Relaxed structures from a DFT study of one NH3 molecule in silicon-rich hydrogenated amorphous silicon nitride (SiN:H) with 13% H (modelled as Si52N56H16)

They can include metastable forms, forms that only their symmetry keeps from distorting, and reference structures, such as a clean host or a free molecule. Many lattices were held, and may come from another functional. Learned potentials proposed many of the starting structures, and made any amorphous part.

A cell of the film with one added NH3 (19 H, 57 N and 52 Si atoms), relaxed in r2SCAN+rVV10:
128
Lattice="11.4863 -0.1544 0.0192 -0.1547 11.3908 0.1011 0.0189 0.1016 11.1727" pbc="T T T"
Si 7.851 2.284 0.041
H 4.169 8.098 0.102
Si 7.392 6.943 0.215
N 4.751 5.628 0.258
Si 5.05 3.879 0.461
Si 2.129 3.274 0.584
H 7.706 5.595 0.715
N 8.922 10.533 0.827
Si 0.838 10.087 0.936
N 1.541 1.679 0.991
H 4.142 10.367 0.957
N -0.07 6.725 1.065
Si 4.731 7.176 1.117
Si 9.4 8.961 1.302
N 6.371 7.587 1.476
N 7.715 1.536 1.55
N 11.066 9.058 1.723
Si 10.447 5.236 1.754
Si 7.856 11.278 1.997
N 4.803 3.469 2.124
N 2.083 4.022 2.096
N 6.462 10.28 2.222
Si 4.809 10.799 2.208
N 1.769 10.679 2.316
H 7.523 3.835 2.359
Si 0.346 7.799 2.351
H 9.747 1.56 2.502
H 8.235 5.511 2.506
Si 1.844 0.969 2.629
Si 4.869 1.769 2.72
Si 6.914 8.678 2.72
N 1.99 8.023 2.787
N 8.63 8.463 2.753
Si 0.587 4.223 2.941
Si 3.554 4.496 2.889
N 9.16 5.735 2.875
Si 3.399 6.917 2.921
Si 7.816 2.576 3.077
N 9.501 2.104 3.333
H 8.563 11.168 3.285
Si 2.29 9.603 3.546
N 3.299 1.453 3.559
N 4.028 9.89 3.57
N 6.304 1.869 3.711
Si 9.33 7.222 3.758
N 11.051 7.233 3.821
N 0.608 1.063 3.925
Si 11.051 2.337 4.054
N 6.401 8.475 4.349
H 8.579 4.5 4.449
N 1.198 4.994 4.389
N 4.031 7.296 4.479
N 8.02 3.685 4.74
Si 4.778 8.857 4.718
H 6.584 5.944 4.821
Si 0.426 6.431 4.934
Si 2.712 4.089 4.971
H 7.136 4.032 5.116
N 1.4 9.907 5.094
Si 6.287 1.035 5.166
H 6.223 10.954 5.159
Si 3.232 1.798 5.307
Si 0.897 0.089 5.361
Si 6.98 7.24 5.438
N 8.684 7.372 5.374
H 8.532 3.224 5.495
N 10.877 2.85 5.723
N 1.634 7.295 5.737
H 7.503 1.422 5.916
Si 3.285 6.734 5.911
N 4.831 1.497 5.974
N 10.69 5.883 6.106
N 2.137 0.876 6.325
N 3.196 5.053 6.281
Si 1.139 8.747 6.428
N 4.589 9.208 6.413
N 10.962 -0.034 6.463
Si 11.239 4.35 6.681
Si 9.825 7.282 6.698
H 4.933 10.106 6.744
Si 10.764 1.624 6.931
N 10.909 8.621 6.884
N 6.397 7.23 7.097
Si 4.716 7.732 7.344
Si 1.904 5.148 7.454
H 7.712 0.022 7.688
Si 5.024 1.446 7.69
H 10.372 4.203 7.853
Si 10.773 10.091 7.864
Si 2.035 1.348 8.026
H 8.507 4.441 7.979
N 1.913 8.751 8.039
H 5.171 0.033 8.131
N 9.498 1.931 8.072
N 0.524 2.182 8.071
N 6.479 2.258 8.196
N 7.591 4.819 8.217
N 3.579 2.147 8.274
Si 7.444 6.549 8.335
N 9.01 7.276 8.254
Si 7.917 1.289 8.414
Si 2.316 7.122 8.63
N 2.143 4.262 8.9
N 4.962 4.604 8.928
N 4.066 7.298 8.938
Si 6.462 3.785 9.005
Si 1.258 9.961 9.136
Si 3.616 3.55 9.241
N 9.587 9.989 9.223
Si 10.787 2.279 9.276
N 1.905 0.229 9.409
Si 9.643 8.208 9.64
Si 5.032 6.152 9.778
N 6.64 6.832 9.827
N 1.246 6.482 9.914
N 8.104 1.024 10.1
N 10.992 3.786 10.057
Si 1.082 4.722 10.167
H 8.996 5.28 10.289
N 10.817 0.987 10.406
Si 9.285 11.293 10.46
Si 0.231 7.626 10.664
N 1.171 9.141 10.712
N 6.519 3.415 10.762
Si 0.941 0.706 10.889
N 3.669 3.238 10.927
Si 9.593 4.166 11.067
N 8.799 8.041 11.155

A cell of the film with one added NH3 (19 H, 57 N and 52 Si atoms), relaxed in r2SCAN+rVV10:
128
Lattice="11.4863 -0.1544 0.0192 -0.1547 11.3908 0.1011 0.0189 0.1016 11.1727" pbc="T T T"
H 4.072 8.04 0.096
N 4.748 5.595 0.234
Si 7.359 6.954 0.172
Si 5.026 3.848 0.467
Si 2.124 3.255 0.589
H 7.678 5.613 0.694
N 8.926 10.527 0.774
Si 0.84 10.081 0.894
H 4.176 10.375 0.924
N 1.551 1.652 0.954
N -0.073 6.732 1.037
Si 4.681 7.137 1.104
Si 9.39 8.95 1.243
N 6.318 7.624 1.412
N 7.853 1.555 1.519
N 11.051 9.062 1.646
Si 10.421 5.248 1.706
Si 7.94 11.267 1.976
N 4.766 3.423 2.13
N 2.039 3.873 2.167
N 6.495 10.332 2.213
Si 4.821 10.792 2.189
Si 0.32 7.818 2.325
N 1.746 10.68 2.293
Si 1.796 0.971 2.616
H 7.421 3.841 2.646
H 8.238 5.472 2.586
Si 4.82 1.733 2.732
N 8.597 8.492 2.691
Si 6.892 8.694 2.659
N 9.172 5.781 2.848
N 1.973 8.026 2.756
Si 0.512 4.242 2.933
Si 3.326 6.853 2.909
Si 7.74 2.442 2.98
Si 3.455 4.437 2.959
H 8.667 11.231 3.256
Si 2.273 9.603 3.514
N 4.025 9.865 3.529
N 3.287 1.376 3.595
Si 9.311 7.277 3.722
N 6.282 1.815 3.766
N 11.003 7.395 3.804
N 0.528 1.079 3.88
N 9.154 2.294 3.941
Si 10.938 2.354 4.048
N 1.041 5.13 4.254
N 6.367 8.469 4.282
N 4.013 7.231 4.449
H 6.774 6.008 4.673
Si 4.744 8.803 4.667
H 8.924 2.66 4.869
H 6.021 3.352 4.859
Si 0.347 6.493 4.857
N 1.405 9.941 5.069
H 6.662 10.839 5.086
Si 6.456 0.862 5.191
Si 3.692 3.875 5.194
H 5.895 4.976 5.225
Si 0.884 0.121 5.322
N 8.686 7.498 5.344
Si 3.432 1.591 5.359
Si 7.008 7.301 5.391
N 5.539 4.035 5.474
N 10.982 2.863 5.726
N 1.586 7.324 5.689
H 7.558 1.51 5.934
Si 3.194 6.715 5.87
N 4.969 1.033 6.059
N 10.645 5.947 6.078
N 2.149 0.898 6.294
N 3.136 5.037 6.264
H 5.83 3.866 6.445
Si 1.129 8.77 6.399
N 4.577 9.166 6.356
N 10.983 0 6.454
Si 11.228 4.407 6.593
Si 9.811 7.336 6.669
H 4.854 10.094 6.667
Si 10.815 1.661 6.926
N 10.906 8.66 6.875
N 6.367 7.172 7.021
Si 4.677 7.687 7.287
Si 1.851 5.11 7.405
H 7.741 0.035 7.663
Si 5.082 1.297 7.783
H 10.376 4.229 7.784
H 8.485 4.425 7.916
Si 10.792 10.12 7.85
Si 2.06 1.343 8.006
N 1.919 8.749 8.004
N 9.534 1.951 8.059
N 0.563 2.178 8.084
N 3.633 2.125 8.214
N 6.496 2.248 8.176
N 7.572 4.798 8.181
N 8.974 7.304 8.215
Si 7.427 6.539 8.289
Si 7.962 1.307 8.384
Si 2.301 7.1 8.572
H 5.047 11.371 8.56
N 2.152 4.251 8.874
N 4.969 4.574 8.899
N 4.053 7.26 8.892
Si 6.469 3.765 9.016
Si 1.281 9.956 9.11
Si 3.62 3.525 9.213
N 9.596 10.005 9.195
Si 10.818 2.293 9.268
N 1.949 0.22 9.383
Si 9.633 8.214 9.601
Si 5.017 6.129 9.749
N 6.619 6.817 9.781
N 1.247 6.478 9.88
N 11.008 3.805 10.042
N 8.126 1.037 10.074
Si 1.105 4.726 10.155
H 8.963 5.285 10.19
N 10.839 0.989 10.382
Si 9.311 11.3 10.424
Si 0.237 7.628 10.636
N 1.192 9.132 10.678
N 6.517 3.392 10.771
Si 0.964 0.693 10.851
N 3.663 3.21 10.904
Si 9.587 4.215 11.003
N 8.773 8.041 11.105
Si 7.923 2.414 11.158

A cell of the film with one added NH3 (19 H, 57 N and 52 Si atoms), relaxed in r2SCAN+rVV10:
128
Lattice="11.4863 -0.1544 0.0192 -0.1547 11.3908 0.1011 0.0189 0.1016 11.1727" pbc="T T T"
N 4.537 5.768 0.244
Si 7.392 6.952 0.163
H 4.123 8.31 0.157
Si 1.999 3.208 0.628
H 7.809 5.627 0.628
N 6.341 3.771 0.85
Si 4.638 4.138 0.793
N 8.961 10.447 0.769
H 4.043 10.534 0.949
N 1.524 1.59 1.004
H 6.469 2.755 1.021
Si 0.844 9.998 0.956
N 11.359 6.489 1.084
Si 4.645 7.296 1.102
Si 9.399 8.898 1.286
N 7.8 1.464 1.37
N 6.336 7.552 1.429
H 6.701 4.233 1.688
Si 10.234 5.211 1.659
N 11.048 8.988 1.718
Si 7.843 11.177 1.843
N 1.756 3.941 2.143
N 6.4 10.264 2.115
Si 4.76 10.837 2.206
N 4.429 3.591 2.394
Si 0.287 7.723 2.351
N 1.704 10.646 2.36
H 8.06 5.661 2.51
Si 1.777 0.93 2.67
H 8.149 3.664 2.709
N 8.58 8.473 2.728
Si 6.869 8.673 2.673
Si 4.747 1.825 2.802
N 9.019 5.788 2.821
N 1.921 8.01 2.788
Si 7.914 2.239 2.93
Si 3.303 6.912 2.905
Si 0.239 4.16 2.958
Si 3.129 4.531 3.021
H 8.494 11.082 3.152
N 3.996 9.865 3.521
N 3.229 1.408 3.63
N 6.319 1.961 3.602
Si 2.249 9.575 3.561
Si 9.262 7.227 3.749
N 10.976 7.205 3.82
N 0.574 1.036 3.992
N 9.213 1.765 3.953
Si 10.883 2.215 4.17
N 6.361 8.496 4.306
H 9.028 0.881 4.432
N 0.909 4.906 4.419
N 3.986 7.274 4.446
Si 4.732 8.834 4.676
H 6.591 5.953 4.838
Si 2.418 4.052 5.046
Si 0.309 6.406 4.955
N 1.425 9.875 5.127
Si 3.159 1.852 5.34
Si 6.348 2.257 5.295
Si 0.951 0.06 5.418
Si 6.956 7.272 5.416
N 8.659 7.439 5.364
H 6.787 3.639 5.584
N 1.588 7.23 5.704
H 7.318 1.282 5.831
N 10.992 2.794 5.817
N 4.798 1.859 5.944
Si 3.244 6.691 5.876
N 3.135 5.017 6.25
N 10.622 5.878 6.164
N 2.225 0.823 6.391
Si 1.153 8.685 6.432
N 4.507 9.216 6.354
N 11.034 -0.061 6.518
Si 11.197 4.337 6.715
Si 9.791 7.303 6.689
H 4.885 10.111 6.668
N 10.936 8.589 6.877
Si 10.888 1.595 7.025
N 6.357 7.36 7.065
Si 4.668 7.74 7.301
H 7.865 0.008 7.503
Si 1.914 5.099 7.493
Si 5.091 1.478 7.619
H 8.519 4.686 7.551
H 5.266 0.021 7.812
N 7.559 4.962 7.773
H 10.316 4.17 7.866
Si 10.842 10.034 7.871
N 1.946 8.671 8.041
Si 2.13 1.27 8.112
N 9.605 1.883 8.117
N 6.591 2.202 8.144
N 0.639 2.122 8.179
Si 7.407 6.616 8.237
N 8.967 7.325 8.217
Si 8.033 1.2 8.355
N 3.69 2.034 8.428
Si 2.333 7.051 8.643
Si 6.804 3.803 8.773
N 2.325 4.259 8.936
N 4.093 7.189 8.894
N 5.206 4.421 9.16
Si 1.305 9.874 9.154
N 9.663 9.865 9.185
N 2.012 0.11 9.449
Si 10.847 2.215 9.365
Si 3.752 3.463 9.352
Si 9.67 8.118 9.619
Si 5.061 6.073 9.771
N 6.652 6.761 9.794
N 8.185 0.761 10.002
N 11.066 3.801 9.976
N 1.301 6.423 9.952
N 7.924 3.571 10.102
Si 1.153 4.67 10.143
H 9.425 5.629 10.098
N 10.91 0.812 10.363
Si 9.378 11.114 10.379
Si 9.544 4.26 10.743
Si 0.229 7.533 10.666
N 1.17 9.049 10.727
Si 1.011 0.585 10.895
Si 8.523 2.158 11.024
N 3.641 3.232 11.071
N 8.8 8.019 11.126
H 7.012 4.047 11.196

A cell of the film with one added NH3 (19 H, 57 N and 52 Si atoms), relaxed in r2SCAN+rVV10:
128
Lattice="11.2671 -0.0066 -0.0688 -0.0067 11.2445 -0.048 -0.0685 -0.0476 11.0235" pbc="T T T"
H 11.203 4.163 0.1
Si 9.161 6.678 0.18
H 5.359 8.691 0.24
H 9.569 1.231 0.519
Si 2.015 0.106 0.557
H 0.561 0.348 0.552
N 2.793 1.619 0.576
N 4.834 5.893 0.583
Si 2.324 7.413 0.597
Si 3.47 4.772 0.72
N 7.708 5.932 0.739
Si 0.156 8.401 0.821
Si 8.154 1.134 0.914
H 10.179 10.786 1.185
N 7.455 2.659 1.284
N 2.24 5.825 1.355
N 5.057 0.752 1.485
N 10.048 7.533 1.488
N 3.553 8.189 1.71
N 4.065 3.587 1.899
Si 4.744 6.983 1.941
Si 3.775 1.87 1.981
H 0.099 4.044 2.034
N 2.312 10.545 2.007
N 10.415 10.806 2.18
N 7.759 0.205 2.297
Si 7.262 5.987 2.396
N 6.299 7.428 2.398
Si 0.662 9.97 2.362
Si 6.087 0.275 2.739
Si 3.562 9.553 2.805
Si 7.283 2.993 2.966
N 6.504 4.547 3.009
Si 2.454 5.956 3.072
N 5.388 9.987 3.133
Si 9.006 10.719 3.134
Si 9.411 7.702 3.22
Si 4.816 4.443 3.271
N 4.164 6.026 3.274
Si 0.456 3.911 3.449
N 8.593 6.194 3.375
N 8.343 9.108 3.361
Si 6.607 8.726 3.466
H 0.655 9.255 3.619
N 3.295 1.475 3.685
N 6.114 1.77 3.713
N 8.802 3.188 3.826
N 2.033 4.457 3.754
H 1.123 11.158 3.93
N 0.293 2.285 3.967
N 1.631 7.108 4.019
Si 1.633 1.23 4.343
N 10.81 5.02 4.344
Si 9.094 4.863 4.374
N 9.401 0.423 4.593
Si 4.696 1.987 4.71
Si 9.998 2.083 4.698
N 10.348 7.726 4.708
N 4.475 3.703 4.803
Si 2.336 8.524 4.816
Si 0.268 6.491 4.94
H 5.633 7.37 5.045
N 6.346 8.1 5.012
H 7.353 1.935 5.194
Si 2.851 4.236 5.266
H 8.458 5.044 5.698
N 1.067 9.409 5.751
Si 10.604 8.878 6.015
Si 9.113 10.749 5.985
N 1.666 1.067 6.074
N 3.378 7.801 6.09
N 7.301 10.548 6.093
N 7.455 2.075 6.21
N 4.968 1.259 6.311
N 10.065 2.574 6.313
H 8.518 2.273 6.423
H 6.971 2.949 6.431
Si 6.464 9.024 6.437
N 0.93 6.478 6.521
Si 2.675 6.247 6.572
Si 2.004 2.678 6.708
Si 1.62 10.714 6.747
Si 6.55 0.675 6.919
H 10.36 5.064 6.956
H 8.008 7.373 6.951
Si 4.165 8.893 7.198
Si 10.584 3.7 7.45
N 3.177 10.315 7.425
Si 4.075 2.221 7.492
N 7.409 8.027 7.459
N 10.325 8.133 7.655
Si 10.226 0.252 7.944
N 1.069 3.495 7.919
H 4.973 3.297 7.991
N 0.484 10.695 8.049
H 7.295 3.467 8.086
Si 0.376 7.048 8.06
N 2.946 5.852 8.262
H 5.717 5.929 8.615
N 1.572 8.135 8.646
H 10.422 1.496 8.703
N 4.28 8.223 8.808
N 9.034 10.523 8.833
N 3.278 1.444 8.852
N 9.691 3.787 8.993
Si 1.826 4.694 8.955
Si 3.405 10.996 8.986
Si 7.796 0.499 9.065
Si 8.202 2.91 9.126
Si 7.134 7.708 9.096
Si 9.62 8.906 9.144
N 0.427 5.733 9.274
N 6.462 6.131 9.283
Si 2.926 7.308 9.301
Si 0.985 9.592 9.296
N 4.917 10.697 9.722
Si 5.412 9.027 9.848
N 8.616 7.779 9.96
Si 10.417 4.937 10.118
N 2.25 10.394 10.118
Si 3.461 2.4 10.258
N 2.83 4.001 10.258
N 10.941 9.134 10.251
N 5.196 2.28 10.411
N 7.18 0.342 10.678
Si 6.612 3.212 10.844
Si 6.257 5.43 10.818
Si 5.508 0.636 10.862

A cell of the film with one added NH3 (19 H, 57 N and 52 Si atoms), relaxed in r2SCAN+rVV10:
128
Lattice="11.2671 -0.0066 -0.0688 -0.0067 11.2445 -0.048 -0.0685 -0.0476 11.0235" pbc="T T T"
H 11.201 4.319 0.215
Si 9.146 6.747 0.163
H 5.359 8.705 0.271
Si 2.034 0.136 0.561
H 0.583 0.389 0.575
H 9.604 1.245 0.551
N 2.825 1.637 0.589
N 4.842 5.903 0.597
Si 2.319 7.406 0.613
Si 3.488 4.778 0.738
N 7.717 5.978 0.753
Si 0.167 8.42 0.802
Si 8.185 1.154 0.93
H 10.216 10.79 1.155
N 7.524 2.687 1.366
N 2.239 5.815 1.369
N 5.085 0.752 1.495
N 10.061 7.547 1.477
N 3.548 8.184 1.726
N 4.088 3.588 1.907
Si 3.805 1.869 1.998
Si 4.74 6.978 1.96
N 2.329 10.553 2.005
H 0.057 3.844 2.117
N 10.431 10.792 2.156
N 7.765 0.178 2.276
Si 7.27 5.969 2.413
N 6.294 7.406 2.427
Si 0.685 9.968 2.352
Si 6.104 0.266 2.752
Si 3.573 9.556 2.81
Si 7.314 2.957 3.096
N 6.534 4.529 3.06
Si 2.447 5.92 3.087
N 5.395 9.976 3.14
Si 9.012 10.682 3.087
Si 9.426 7.675 3.204
Si 4.835 4.433 3.269
N 4.159 6.006 3.286
N 8.613 6.164 3.379
N 8.346 9.075 3.355
Si 0.419 3.847 3.541
Si 6.607 8.709 3.484
H 0.679 9.267 3.62
N 3.321 1.475 3.704
N 6.141 1.746 3.739
N 2.007 4.421 3.774
H 1.138 11.193 3.934
N 1.65 7.09 4.037
N 8.791 3.157 4.105
N 0.245 2.284 4.227
Si 1.671 1.24 4.401
N 10.814 5.016 4.363
Si 9.108 4.89 4.453
N 9.388 0.324 4.569
Si 4.749 1.992 4.739
N 10.376 7.694 4.677
N 4.465 3.698 4.789
Si 2.334 8.525 4.827
Si 9.941 1.928 4.913
Si 0.288 6.474 4.945
H 5.501 7.436 5.008
N 6.31 8.063 5.025
Si 2.852 4.227 5.28
H 8.58 5.206 5.791
N 1.058 9.424 5.767
Si 9.01 10.533 5.857
H 5.536 4.816 5.961
Si 10.592 8.843 5.974
N 7.236 10.487 6.035
N 1.809 1.067 6.106
H 6.536 6.109 6.091
N 3.35 7.801 6.113
N 5.091 1.336 6.34
H 7.644 1.756 6.253
Si 6.414 9.002 6.447
N 0.9 6.457 6.546
N 6.013 5.422 6.634
Si 2.673 6.24 6.593
H 10.386 4.502 6.716
Si 6.714 0.751 6.814
N 10.23 1.935 6.784
Si 2.131 2.662 6.768
Si 1.658 10.728 6.754
H 8.135 7.533 7.025
H 6.72 4.825 7.068
Si 4.156 8.873 7.227
N 3.197 10.315 7.444
Si 10.194 0.271 7.546
Si 4.212 2.266 7.537
N 7.445 8.119 7.498
Si 10.695 3.408 7.631
N 10.33 8.187 7.657
H 7.472 3.386 7.923
N 1.164 3.408 8.015
N 0.476 10.854 8.029
H 5.061 3.348 8.079
Si 0.377 7.085 8.075
N 2.914 5.881 8.288
H 5.924 5.923 8.509
N 1.551 8.193 8.662
N 4.265 8.238 8.846
N 9.162 10.733 8.777
N 3.363 1.473 8.861
Si 7.84 0.597 9.041
Si 1.846 4.704 8.99
Si 3.445 11.025 8.991
Si 8.225 2.919 9.127
N 9.79 3.697 9.101
Si 7.148 7.771 9.127
Si 9.635 9.039 9.134
N 0.417 5.732 9.26
N 6.518 6.184 9.315
Si 2.903 7.338 9.319
Si 0.968 9.688 9.277
N 4.941 10.712 9.744
Si 5.405 9.038 9.877
N 8.63 7.916 9.982
Si 10.423 4.981 10.149
N 2.249 10.458 10.098
Si 3.509 2.419 10.279
N 2.856 4.015 10.279
N 10.947 9.222 10.257
N 5.245 2.309 10.457
N 7.229 0.382 10.667
Si 6.272 5.464 10.823
Si 5.553 0.653 10.872
Si 6.661 3.247 10.902

A cell of the film with one added NH3 (19 H, 57 N and 52 Si atoms), relaxed in r2SCAN+rVV10:
128
Lattice="10.9977 -0.0205 -0.093 -0.0211 11.4647 -0.0557 -0.0921 -0.0551 11.6884" pbc="T T T"
N 9.817 7.196 -0.097
N 7.199 10.764 -0.04
Si 2.014 4.703 0.111
N 1.178 1.122 0.282
Si 5.16 3.739 0.308
N 2.968 8.42 0.262
Si 8.828 11.139 0.363
Si 5.828 11.382 0.815
N 8.832 1.363 0.917
Si 7.415 5.652 0.902
Si 7.759 2.755 0.99
Si 8.784 8.195 0.968
Si 4.547 8.559 0.954
H 4.428 2.712 1.088
N 8.646 4.285 1.063
Si 1.525 8.293 1.23
N 0.932 9.939 1.206
N 5.746 5.125 1.289
N 3.013 4.781 1.638
N 9.265 9.808 1.577
N 4.872 10.148 1.614
Si 1.073 1.544 1.953
N 7.985 6.963 1.989
N 0.743 3.295 2.092
Si 10.133 4.109 2.149
Si 4.427 5.753 2.199
N 4.304 7.498 2.333
Si 10.746 10.248 2.342
N 10.845 0.503 2.541
N 6.866 2.607 2.528
Si 9.392 1.328 2.567
Si 6.6 0.926 2.867
Si 2.176 3.917 2.93
N 10.256 5.671 2.862
N 1.58 7.734 2.853
Si 4.245 10.904 3.068
N 9.475 2.926 3.194
N 8.204 0.463 3.398
Si 8.661 6.235 3.422
Si 2.695 1.119 3.58
Si 3.15 8.08 3.573
Si 0.669 6.446 3.692
H -0.042 9.606 3.729
Si 7.892 3.276 3.788
N 7.531 4.947 3.901
N 4.578 5.412 3.875
N 3.041 2.788 4.034
N 1.768 5.173 3.972
N 3.52 9.664 4.021
N 5.496 0.312 4.08
H 6.682 8.259 4.502
Si 6.009 5.103 4.779
Si 3.156 5.654 4.828
N 8.953 7.148 4.885
N 2.272 0.325 5.124
Si 8.428 0.754 5.063
N 2.954 7.297 5.11
N 7.89 2.399 5.285
H 9.839 0.604 5.434
N 5.513 3.592 5.485
Si 3.803 3.198 5.608
Si 10.519 6.568 5.588
Si 7.404 7.564 5.597
Si 3.065 10.326 5.563
N 7.42 10.999 5.694
Si 5.824 0.059 5.794
H 9.498 9.593 5.765
H 10.198 5.166 5.994
H -0.062 10.671 6.039
N 6.439 6.212 6.059
H 0.663 2.151 6.178
N 3.232 4.725 6.2
Si 6.708 2.841 6.448
N 4.533 10.597 6.449
Si 1.809 1.28 6.515
Si 2.205 7.666 6.615
N 2.057 9.365 6.609
Si 8.411 10.029 6.632
N 6.058 1.369 6.923
N 3.247 2.164 6.905
N 0.559 7.165 6.986
N 7.606 8.551 6.986
Si 0.643 10.233 7.227
N 7.029 3.968 7.712
Si 3.904 5.319 7.66
Si 6.224 5.522 7.665
N 1.431 0.208 7.84
N 3.232 6.927 7.802
N 8.849 11.03 7.988
H 8.21 0.324 8.206
Si 4.581 10.491 8.227
N 10.676 9.315 8.313
H 7.82 3.854 8.372
Si 6.9 8.315 8.504
Si 5.619 1.122 8.573
Si 3.671 2.448 8.603
Si 0.004 7.643 8.577
H 9.745 6.877 8.707
N 5.232 8.899 8.67
N 3.477 4.132 8.868
N 6.812 6.639 8.941
H 10.1 4.022 9.133
Si 3.981 7.749 9.117
Si 2.494 11.401 9.121
Si 9.393 10.057 9.287
H 9.005 5.221 9.41
H 6.807 1.271 9.454
N 9.207 4.234 9.576
N 7.958 9.049 9.66
N 2.7 1.589 9.757
H 0.266 2.543 9.97
N 0.987 7.504 10.008
N 4.485 6.354 10.13
Si 2.302 8.662 10.341
N 1.763 10.334 10.269
Si 3.724 4.834 10.427
H 6.808 2.938 10.485
H 9.325 4.124 10.585
Si 6.128 6.585 10.632
H 9.234 7.126 10.693
Si 1.484 2.327 10.808
N 9.941 10.778 10.783
Si 7.205 9.052 11.241
N 6.51 2.885 11.455
Si 0.414 6.751 11.52
N 5.745 8.163 11.47
Si 0.646 10.889 11.463
H 4.89 0.568 11.58

A cell of the film with one added NH3 (19 H, 57 N and 52 Si atoms), relaxed in r2SCAN+rVV10:
128
Lattice="10.9977 -0.0205 -0.093 -0.0211 11.4647 -0.0557 -0.0921 -0.0551 11.6884" pbc="T T T"
N 9.824 7.187 -0.098
N 7.199 10.762 -0.038
Si 2.021 4.702 0.118
N 1.183 1.115 0.293
Si 5.159 3.734 0.307
N 2.968 8.424 0.259
Si 8.828 11.136 0.362
Si 5.828 11.378 0.816
N 8.831 1.357 0.92
Si 7.415 5.644 0.898
Si 7.764 2.755 0.982
Si 8.786 8.187 0.958
Si 4.547 8.556 0.951
H 4.424 2.708 1.086
N 8.641 4.284 1.066
Si 1.525 8.293 1.226
N 0.932 9.937 1.208
N 5.746 5.117 1.289
N 3.015 4.777 1.644
N 9.266 9.801 1.571
N 4.875 10.143 1.615
Si 1.068 1.537 1.962
N 7.983 6.96 1.984
N 0.74 3.288 2.098
Si 10.127 4.107 2.142
Si 4.429 5.748 2.199
N 4.306 7.492 2.328
Si 10.743 10.242 2.342
N 10.84 0.496 2.55
N 6.865 2.604 2.523
Si 9.388 1.325 2.57
N 1.583 7.729 2.848
Si 6.597 0.925 2.866
Si 2.172 3.912 2.932
N 10.254 5.667 2.863
Si 4.247 10.898 3.068
N 9.473 2.925 3.196
N 8.201 0.461 3.403
Si 8.659 6.234 3.418
Si 2.697 1.111 3.578
Si 3.152 8.073 3.569
Si 0.668 6.444 3.686
H -0.047 9.594 3.727
Si 7.886 3.277 3.782
N 7.527 4.948 3.905
N 4.577 5.41 3.876
N 3.037 2.781 4.036
N 1.765 5.168 3.974
N 3.527 9.654 4.019
N 5.494 0.312 4.081
H 6.683 8.263 4.499
Si 6.006 5.105 4.784
Si 3.153 5.651 4.828
N 8.951 7.149 4.883
N 2.278 0.308 5.118
Si 8.419 0.757 5.066
N 2.953 7.293 5.108
N 7.887 2.407 5.288
H 9.831 0.614 5.45
N 5.504 3.593 5.489
Si 3.795 3.195 5.609
Si 10.521 6.573 5.578
Si 7.403 7.567 5.596
Si 3.069 10.313 5.561
N 7.412 11.009 5.706
Si 5.816 0.065 5.797
H 9.484 9.598 5.752
H 10.204 5.166 5.966
H -0.062 10.637 6.024
H 0.677 2.131 6.117
N 6.435 6.218 6.06
N 3.228 4.723 6.202
N 4.53 10.597 6.45
Si 1.808 1.264 6.498
Si 6.699 2.846 6.451
Si 2.207 7.658 6.616
N 2.062 9.357 6.614
Si 8.408 10.032 6.632
N 6.044 1.377 6.926
N 3.233 2.16 6.906
H 9.781 3.064 6.892
N 0.56 7.155 6.983
N 7.6 8.557 6.984
Si 0.637 10.212 7.221
N 7.045 3.976 7.715
Si 3.909 5.313 7.661
Si 6.234 5.527 7.671
N 1.403 0.205 7.83
N 3.239 6.923 7.799
N 9.804 3.012 7.912
N 8.86 11.034 7.987
H 10.113 2.067 8.146
H 7.98 3.859 8.138
H 8.205 0.313 8.216
H 10.556 3.633 8.208
Si 4.567 10.496 8.228
N 10.665 9.291 8.307
Si 6.892 8.323 8.501
Si 5.603 1.125 8.576
Si 3.649 2.449 8.604
Si -0.001 7.616 8.581
H 9.768 6.798 8.722
N 5.224 8.906 8.67
N 3.469 4.133 8.869
N 6.801 6.651 8.939
Si 3.981 7.748 9.117
Si 2.471 11.405 9.115
Si 9.392 10.046 9.286
H 6.793 1.262 9.455
N 2.661 1.597 9.748
N 7.948 9.059 9.654
N 0.994 7.499 10.005
H 0.227 2.604 10.068
N 4.483 6.353 10.131
Si 2.301 8.662 10.337
N 1.754 10.333 10.265
Si 3.723 4.834 10.428
H 6.78 2.903 10.474
Si 6.128 6.585 10.63
H 9.196 6.992 10.729
Si 1.476 2.338 10.835
N 9.941 10.777 10.78
Si 7.204 9.05 11.238
N 6.509 2.881 11.452
Si 0.417 6.748 11.518
N 5.743 8.163 11.467
Si 0.645 10.887 11.466
H 4.889 0.564 11.581
